## TiRhIr2 (P4/mmm)
r2SCAN meta-GGA results
states at the Fermi level: 0.69 per eV per atom

## Cs2SeCl2F4 (I4/mmm)
r²SCAN+rVV10 shifted to the HSE06 gap results
refractive index at long wavelengths: 1.87
electronic permittivity: 3.50
refractive index at 589 nm: 1.97
birefringence at long wavelengths: 0.458
birefringence at 589 nm: 0.649
onset of direct absorption at 1 per μm: 3.48 eV

## LaNi2Ge2 (P4/nmm)
r2SCAN meta-GGA results
absorption of a small sphere in water (400 to 700 nm): 20 μm²/μm³
absorption of a small sphere in water (700 to 1350 nm): 7.8 μm²/μm³

## Sr3PtP2 (Pnma)
HSE06 hybrid DFT results
theoretical band gap: 0.57 eV

## CaY2Au4Zn (R-3m)
r2SCAN meta-GGA results
states at the Fermi level per eV per atom of its element (Ca 3d): 0.35
states at the Fermi level per eV per atom of its element (Y 4d): 0.82
states at the Fermi level per eV per atom of its element (Au 5d): 0.062
states at the Fermi level per eV per atom of its element (Zn 3d): 0.005

## MgMnRh2 (P4/mmm)
r2SCAN meta-GGA results
elastic constant (C11): 271 GPa
elastic constant (C12): 67.9 GPa
elastic constant (C13): 117 GPa
elastic constant (C33): 221 GPa
elastic constant (C44): 102 GPa
elastic constant (C66): 55.5 GPa

## Cs2VTe3 (Cmcm)
r²SCAN+rVV10 results
electron density of states mass: 3.1 m_e
effective density of conduction states at 300 K: 1.3e+20 per cm³
distance to the next conduction band of its spin: 0.12 eV
hole mass: 0.83 m_e
hole density of states mass: 4.1 m_e
effective density of valence states at 300 K: 2.1e+20 per cm³

## GaGeF5 (Immm)
r²SCAN shifted to the HSE06 gap results
onset of direct absorption at 1 per μm: 5.74 eV
theoretical onset above band gap: 1.11 eV
onset of direct absorption at 10 per μm: 5.76 eV
direct absorption at 589 nm: 0.00 per μm
efficiency of an ideal solar cell 0.5 μm thick by direct absorption: 0.0 %

## Cs2Hg5 (C2/m)
r2SCAN meta-GGA results
mean Bader basin volume (Cs): 38.9 Å³
mean Bader basin volume (Hg): 36.2 Å³

## PtS (P42/mmc)
HSE06 hybrid DFT results
theoretical least direct gap: 1.76 eV
theoretical band gap with spin-orbit coupling: 1.48 eV
theoretical least direct gap with spin-orbit coupling: 1.66 eV
measured: optical gap = 0.8 eV (298 K), optical gap = 0.8 eV (300 K, direct)

## LaCu2GaSn (P4/nmm)
r2SCAN meta-GGA results
unscreened plasma energy of free electrons: 4.92 eV
least unscreened plasma energy over polarisations: 4.29 eV
lowest plasmon: 13.26 eV
plasmonic quality −ε1/ε2 at 633 nm: 0.11
sunlight absorbed by an opaque piece: 42 %
daylight through a 10 nm film: 32 %

## Sc4SnN3 (P6_3/mmc)
r2SCAN meta-GGA results
unscreened plasma energy of free electrons: 3.39 eV
least unscreened plasma energy over polarisations: 1.59 eV
lowest plasmon: 13.29 eV
plasmonic quality −ε1/ε2 at 633 nm: 0.33
sunlight absorbed by an opaque piece: 49 %
daylight through a 10 nm film: 48 %

## NaAgMoCl6 (P-31c)
r²SCAN+U shifted to the HSE06 gap results
refractive index at 589 nm (across c): 2.17
refractive index at 589 nm (along c): 2.31

## NiCoO3 (P-1)
r²SCAN+U results
elastic constant (C44): 110 GPa
elastic constant (C55): 111 GPa
elastic constant (C66): 117 GPa
elastic constant (C14): 4.4 GPa
elastic constant (C15): -2.1 GPa
elastic constant (C16): -6.8 GPa

## Ir2NbGa (I4/mmm)
r2SCAN meta-GGA results
remark: metallic, and in good metals electrons carry most of the heat
bulk over shear modulus: 2.98
longitudinal sound speed: 5.04 km/s
transverse sound speed: 2.43 km/s
mean sound speed: 2.73 km/s
Debye temperature: 329 K
minimum lattice thermal conductivity: 0.90 W/(m K)

## MgTc2O8 (P-3m1)
r²SCAN+rVV10 results
electron mass (in the ab plane): 4.5 m_e
electron mass (along c): 3.8 m_e